{"formula": "diamond cubic silicon", "sg": "Fd-3m", "case": "interstitial B atom (B_{i}), q = -1", "xc": "PBEsol", "remark": "rough, as its electronic state depends on the k-points; sensitive to a small gap between the defect's levels", "stretching force constant between B and Si (the nearest Si) [eV/Å²]": 10.2, "stretching force constant between B and Si (the 2nd nearest Si) [eV/Å²]": 9.5, "stretching force constant between B and Si (the 3rd to 4th nearest Si) [eV/Å²]": 5.5}
{"formula": "cubic boron nitride", "sg": "F-43m", "case": "interstitial Si atom (Si_{i}), charge state q = 0", "xc": "HSE06 (partly with r²SCAN force constants) + T-matrix", "remark": "not checked against measurements; from a small supercell, whose images affect the defect strongly", "lowest resonant phonon-scattering frequency (sharp or broad, from the scattering phase shifts) [THz]": 5.7}
{"formula": "In-Zn-O in the amorphous phase (In:Zn at. ratio 1:1)", "case": "In atom (bonded to 5 O; 2.63 Å from the defect) at interstitial H (charge +1; as a hydroxyl; nearest metals Zn at 2.5 Å, In at 2.6 Å, In at 2.6 Å, In at 2.7 Å and In at 3.1 Å)", "xc": "r²SCAN", "remark": "not checked against measurements; a learned potential made the glass; includes a lasting rearrangement of the glass; without the cell's charged background, about 0.2 eV higher per unit of positive charge; with the core hole its sign may differ", "initial-state In 1s binding-energy shift (relative to its element's mean in the defect-free film) [eV]": 0.57, "initial-state In 1s binding-energy shift (relative to the same atom without the defect) [eV]": 0.26}
{"formula": "am-SiO2 with a surface F concentration of 4.1 at./nm²", "case": "O atom (bonded to H and P; donating an H bond to O) of intact adsorbed BuPO3H2, adsorption density 0.69 nm⁻²", "xc": "r²SCAN ΔSCF on r²SCAN+rVV10 geometries", "remark": "not checked against measurements; one small patch, and a learned potential made the glass; the surface is metastable, as it has a lower form", "core-level O 1s binding-energy shift (relative to O bonded to H and P in gaseous BuPO3H2) [eV]": 0.34, "initial-state part of the O 1s shift (relative to O bonded to H and P in gaseous BuPO3H2) [eV]": 1.51, "final-state (screening) part of the O 1s shift (relative to O bonded to H and P in gaseous BuPO3H2) [eV]": -1.17}
{"formula": "tetragonal tantalum phosphide", "sg": "I41md", "case": "freestanding 0.57 nm (001) film, non-symmetric slab, 4 layers of atoms, tantalum-terminated upper face decorated with ordered chlorine adatoms at an areal density of 9 nm⁻²", "xc": "RPBE on rescaled r²SCAN geometries", "remark": "this method missed its lab check on elements' work functions", "work function (mean of the top and bottom faces) [eV]": 5.08}
{"formula": "Cl-doped Σ9 (221)[1-10] symmetric tilt grain boundary in bcc W", "case": "W-site substitution, solute areal density 1.11 nm⁻²", "xc": "PBEsol + Landauer transport", "remark": "the same calculation in r2SCAN missed its lab check on pure metals' clean boundaries; may not be converged", "specific resistance added to the clean boundary's [fΩ m²]": 0.13, "specific resistance [fΩ m²]": 1.80, "mean electron reflection probability [%]": 62.3, "Landauer conductance per area [×10¹⁵ S/m²]": 0.3454}
{"formula": "vacancy-compensated N-doped tetragonal Hf0.5Zr0.5O2 (P42/nmc), with N on 3.12% of anion sites and vacancies on 1.56% of O sites", "case": "polar-phase (001) in-plane lattice, ε∥ = -2%, this phase in its lowest-energy epitaxial orientation, single quasirandom Hf16Zr16O61N2 supercell", "xc": "r²SCAN", "remark": "not checked against measurements; the tetragonal cell has distorted in this method", "shortest edge of the pseudocubic cell [Å]": 4.952, "middle edge of the pseudocubic cell [Å]": 5.152, "longest edge of the pseudocubic cell [Å]": 5.157}
{"formula": "a-In–Ga–Zn–O with cation ratio In:Ga:Zn = 4:1:1", "case": "O atom (bonded to 4 In; 3.87 Å from the defect) at an O vacancy (charge 0; the missing O was bonded to 4 In; nearest metals In at 1.6 Å, In at 1.9 Å, In at 2.0 Å, In at 2.7 Å and In at 3.6 Å)", "xc": "r²SCAN", "remark": "such values missed their lab check; a learned potential made the glass", "quadrupole coupling C_Q of ¹⁷O [MHz]": -1.89, "field-gradient asymmetry η": 0.67}
{"formula": "the reaction CH2CCC* → CHCCC* + H* on Sc/Si-terminated ScSi(010) (axes c < a < b)", "xc": "harmonic transition-state theory on rev-vdW-DF2", "remark": "this method missed its lab check on barriers", "log10 of the forward rate constant in s⁻¹ (200 °C)": 3.2, "log10 of the forward rate constant in s⁻¹ (300 °C)": 4.9, "log10 of the forward rate constant in s⁻¹ (400 °C)": 6.2, "log10 of the backward rate constant in s⁻¹ (300 °C, per site at unit coverages)": 7.2}
{"formula": "fluorine impurity at the (11-23)[1-100] symmetric tilt boundary in hexagonal close-packed ruthenium", "case": "solute at the Ru site with the most free volume, 1 atom per 0.83 nm²", "xc": "r²SCAN", "remark": "this method missed its lab check", "segregation energy from a substitutional site in bulk Ru (negative if bound) [eV]": -1.59}
{"formula": "Ir(Me-amd) adsorbed on Si-terminated IrSi(011) (axes b < a < c) precovered with 15.3 Si per nm²", "case": "1.57 nm² cell, Me-amd: N,N'-dimethylacetamidinate", "xc": "RPBE//rev-vdW-DF2", "remark": "the same calculation in rev-vdW-DF2 missed its lab check on clean surfaces; the surface itself rearranges; the layer rearranges into a higher form than its reference, and a lower one may exist; the layer is metastable", "formation energy (against Ir(s), CH4(g), NH3(g) and H2(g)) [eV]": 3.37, "change in adsorption energy from the clean surface (positive if weaker) [eV]": -1.75}
{"formula": "zinc blende gallium(III) phosphide", "case": "substitutional Au on the Ga site (Au_{Ga}), charge +1, spin 3/2, about Td symmetry, nucleus: Ga with 4 P at 2.36 Å, 9.44 Å from the atom with the most spin, mean of 4 alike", "xc": "DD-PBE0 on HSE06 geometries", "remark": "the ground state is unsure; the isotropic part lacks core polarization", "isotropic ⁶⁹Ga hyperfine coupling a [MHz]": -1.20, "axial ⁶⁹Ga hyperfine coupling b (A∥ = a + 2b) [MHz]": 0.03}
{"formula": "tetragonal GaAlSb2", "sg": "P-4m2", "case": "interstitial W atom (W_{i}), atomically ordered alloy, each species in equilibrium with its pure elemental phase", "xc": "HSE06", "remark": "a lower state may be missing; a hybrid suits this metal reservoir poorly; not checked against measurements", "formation energy with Fermi level in mid gap [eV]": 4.36, "most stable charge with Fermi level in mid gap [e]": 0.00, "formation energy with Fermi level at valence band top (charge +2) [eV]": 3.72, "formation energy with Fermi level at valence band top (charge +1) [eV]": 3.83, "formation energy with Fermi level at valence band top (charge 0) [eV]": 4.36}
{"formula": "F-modified monoclinic HfO2(001) carrying 7.6 bridging F per nm², after each of 5.7 O per nm² was replaced by 2 F", "case": "reaction O(surface) + F2(g) → 2 F(surface) + 1/2 O2(g), surface area of 1.05 nm² per cell", "xc": "r²SCAN+rVV10", "remark": "not checked against measurements; the starting surface has a lower form", "mean reaction energy (from zero up to this coverage) [eV]": -4.73}
{"formula": "substitutional Mo on Si sites at the (131) twin boundary in C54 TiSi2", "case": "coverage of 1.37 solute atoms per nm², with c the longest axis and a the shortest", "xc": "PBEsol + Landauer transport", "remark": "the same calculation in r2SCAN missed its lab check on pure metals' clean boundaries; may not be converged", "specific resistance added to the clean boundary's [fΩ m²]": 0.020, "specific resistance [fΩ m²]": 1.94, "mean electron reflection probability [%]": 54.7, "Landauer conductance per area [×10¹⁵ S/m²]": 0.2822}
{"formula": "gaseous Fe(CO)4(PF3)", "case": "name: tetracarbonyl(trifluorophosphine)iron", "xc": "ωB97M-V without VV10//ωB97X-D3(BJ)", "dipole moment [D]": 0.41}
{"formula": "fluorite calcium fluoride", "case": "substitutional Na on the Ca site (Na_{Ca}), net spin moment: 1 μB for charge 0, 0 μB for charge -1", "xc": "DD-r²SCAN", "mass-weighted displacement ΔQ between the charge states (0/-1) [amu^½ Å]": 4.33, "largest displacement of an atom between the charge states (0/-1) [Å]": 0.49}
{"formula": "gas-phase oxidative addition IrCp(CO) + GeH4 → IrH(GeH3)Cp(CO)", "xc": "CCSD(T)//ωB97X-D3(BJ)", "remark": "the same calculation in ωB97M-V missed its lab check on transition metals' reaction enthalpies; strong spin-orbit coupling is left out", "reaction enthalpy at 298 K [kJ/mol]": -307.6}
{"formula": "a-In–Ga–Zn–O with cation ratio In:Ga:Zn = 3:1:1", "case": "O atom (bonded to 2 In and 1 Ga; to 3 In and 1 Ga without the defect; 2.32 Å from the defect) at an O vacancy (charge +2; the missing O was bonded to 2 In and 1 Ga; nearest metals Ga at 2.1 Å, In at 2.2 Å, In at 2.3 Å, In at 3.1 Å and Zn at 3.4 Å)", "xc": "r²SCAN", "remark": "not checked against measurements; a learned potential made the glass; without the cell's charged background, about 0.2 eV higher per unit of positive charge; with the core hole its sign may differ", "initial-state O 1s binding-energy shift (relative to its element's mean in the defect-free film) [eV]": 0.09, "initial-state O 1s binding-energy shift (relative to the same atom without the defect) [eV]": 0.09}
{"formula": "gaseous Ni(allyl)(hfac)⁻", "case": "doublet, anion of: (allyl)(hexafluoroacetylacetonato)nickel", "xc": "ωB97X-D3(BJ)", "Hirshfeld charge on the Ni atom [e]": 0.20, "Hirshfeld charge on the allyl ligand [e]": -0.11, "Hirshfeld charge on the hexafluoroacetylacetonato ligand [e]": -1.09, "Hirshfeld spin population on the Ni atom": 0.02, "Hirshfeld spin population on the allyl ligand": -0.01, "Hirshfeld spin population on the hexafluoroacetylacetonato ligand": 0.98}
{"formula": "amorphous In-Ga oxide (In:Ga = 2:1)", "case": "O atom (bonded to 3 In and 1 Ga; 2.36 Å from the defect) at an O vacancy holding two H (charge 0; as two H on metals; the missing O was bonded to 2 In and 2 Ga; nearest metals In at 1.9 Å, Ga at 2.1 Å, In at 2.1 Å, Ga at 2.9 Å and Ga at 3.4 Å)", "xc": "r²SCAN", "remark": "such values missed their lab check; a learned potential made the glass; includes a lasting rearrangement of the glass", "quadrupole coupling C_Q of ¹⁷O [MHz]": -1.93, "field-gradient asymmetry η": 0.58}
{"formula": "cubic nickel", "sg": "Fm-3m", "case": "P at a vacancy trap site, spin-polarized, FM order", "xc": "PBEsol on rescaled RPBE geometries", "remark": "not checked against measurements", "log10 of the vacancies per host atom needed to trap half of the P (100 °C)": -58.1, "log10 of the vacancies per host atom needed to trap half of the P (400 °C)": -32.8, "log10 of the vacancies per host atom needed to trap half of the P (800 °C)": -21.0}
{"formula": "V_Ga–3H near the a-Al2O3/a-InGaZnO4 interface", "case": "z = 2.2 Å into amorphous InGaZnO4, with z = 0 at interface 1", "xc": "HSE06", "remark": "one site in one model", "net spin moment (charge state +3) [μB]": 1, "largest Hirshfeld spin of one atom, on O (charge state +3) [μB]": 0.50}
{"formula": "HfO2/SiO2 on Si(001)", "case": "Si atom (bonded to 1 H at 1.50 Å, 2 O at 1.63 to 1.65 Å and 1 Si at 2.41 Å; bonded to the added H; 0.4 Å into the amorphous SiO2 from the Si/SiO2 interface at the channel's upper face) at interstitial H (charge -1; 1.4 Å into the amorphous SiO2 from the Si/SiO2 interface at the channel's upper face) in a stack", "xc": "HSE06 ΔSCF", "remark": "atoms' shifts narrowly missed their lab check; one small model of the interface; the frozen core made Si's shifts 12% too large in test molecules", "core-level Si 2p binding-energy shift (relative to the same atom without the defect) [eV]": -0.35}
{"formula": "Pd2Al3", "sg": "P-3m1", "case": "free-standing 0.63 nm diameter [0001] nanowire, 10 atoms per repeat, as Al6Pd4, 300 K, current along the wire", "xc": "PBEsol + non-self-consistent spin-orbit coupling on rescaled r²SCAN geometries", "remark": "not checked against measurements", "ballistic conductance (Fermi level shifted by -0.2 eV) [G₀]": 3.67, "ballistic conductance (Fermi level shifted by -0.1 eV) [G₀]": 0.797, "ballistic conductance (Fermi level shifted by +0.1 eV) [G₀]": 0.241, "ballistic conductance (Fermi level shifted by +0.2 eV) [G₀]": 0.943}
{"formula": "gaseous ZrF(OH)3", "case": "name: fluorotrihydroxozirconium", "xc": "binary-encounter-Bethe (BEB) theory on G0W0 levels//ωB97X-D3(BJ)", "remark": "not checked against measurements", "peak total electron-impact ionization cross section [Å²]": 11.7, "electron energy at the peak of the ionization cross section [eV]": 94}
{"formula": "reaction MoO2(acac)2* → MoO(acac)2* + O* on Mo(110) precovered with 4.6 NH per nm²", "case": "1.75 nm² cell, acac: acetylacetonate", "xc": "rev-vdW-DF2", "remark": "this method missed its lab check on clean surfaces' barriers; the barrier may be too high, as the path starts above the reactants' lowest state; the layer rearranges into a higher form than its reference, and a lower one may exist", "activation barrier from the adsorbed reactant [eV]": 0.57, "energy of the transition state relative to the gas-phase reactant [eV]": -4.92}
{"formula": "freestanding (112)-oriented tetragonal Hf0.5Zr0.5O2 (P42/nmc) thin film with a thickness of 8 cation layers", "case": "orientation referred to a 3.6 Å × 3.6 Å × 5.2 Å cell, cation planes alternately Hf and Zr, 1 surface O per 37 Å² on each face replaced with 2 F apiece", "xc": "r²SCAN on r²SCAN+rVV10 geometries", "remark": "not checked against measurements; it may have no barrier to the lower form; only metastable", "surface energy (mean of both faces, relative to the crystal and free HF and H2O at 0 K) [J/m2]": 0.29, "energy relative to the bulk monoclinic (P21/c) phase and free HF and H2O at 0 K [meV per cation]": 197.7, "magnitude of the difference between its faces' vacuum levels [eV]": 0.22}
{"formula": "Ga-Zn-O in the amorphous phase (Ga:Zn at. ratio 2:1)", "case": "O atom (bonded to 2 Ga and 1 Zn; 2.71 Å from the defect) at interstitial H (charge +1; as a hydroxyl; nearest metals Ga at 2.3 Å, Ga at 2.4 Å, Ga at 2.6 Å, Ga at 3.3 Å and Ga at 3.3 Å)", "xc": "r²SCAN", "remark": "not checked against measurements; a learned potential made the glass; without the cell's charged background, about 0.2 eV higher per unit of positive charge; with the core hole its sign may differ", "initial-state O 1s binding-energy shift (relative to its element's mean in the defect-free film) [eV]": 0.30, "initial-state O 1s binding-energy shift (relative to the same atom without the defect) [eV]": 0.03}
{"formula": "bare amorphous Al2O3", "case": "surface Al atom (bonded to 3 O, and to C of the adsorbate; 0.3 Å below the adsorbate-free surface's top heavy atom) beside intact adsorbed CO, coverage 0.90 per nm²", "xc": "PBEsol ΔSCF on r²SCAN+rVV10 geometries", "remark": "one small patch, and a learned potential made the glass; its calibration, in a metal, may not carry over", "core-level Al 2p3/2 binding energy (from the vacuum level of the adsorbate-free surface, calibrated to one measured line) [eV]": 79.59}
{"formula": "pristine (111) facet of Ir", "case": "ordered monolayer of the alkyne C20H38 (R-C≡CH → RCC* + ½ H2, R = octadecyl), 1-molecule cell, 5.24 molecules/nm²", "xc": "rev-vdW-DF2", "remark": "not checked against measurements; a thicker slab probably binds a little more strongly", "reaction energy per molecule (from the uncoated surface and the gas, negative if favourable) [eV]": -2.85, "reaction energy per area (from the uncoated surface and the gas, negative if favourable) [eV/nm²]": -14.9}
{"formula": "protolytic elimination of HCl from RhCl(CO)2 + PH3 to form Rh(PH2)(CO)2 in the gas phase", "xc": "CCSD(T)//ωB97X-D3(BJ)", "remark": "the same calculation in ωB97M-V missed its lab check on transition metals' reaction enthalpies", "reaction enthalpy at 298 K [kJ/mol]": 37.6}